First-principles data

* aqueous [MoO(SO4)(OH)(H2O)3], distorted octahedral, doublet, ligand bound by 1 sulfuryl O; ligand, in any protonation state: sulfate: B3LYP-D4/C-PCM with no outer waters bond length from Mo to the ligand's sulfuryl O 1.980 Å, bond length from Mo to oxo 1.675 Å, bond length from Mo to hydroxide 1.896 Å, shortest bond length from Mo to water 2.126 Å, longest bond length from Mo to water 2.312 Å